Calculated properties

## monoclinic ordered In0.5Al0.5Cl3 (C2)
BEEF-vdW results
bulk elastic modulus: 18 GPa

## trigonal KNaAsH (P3m1)
DFT-PBEsol results
remark: doubtful
static relative permittivity: 13.1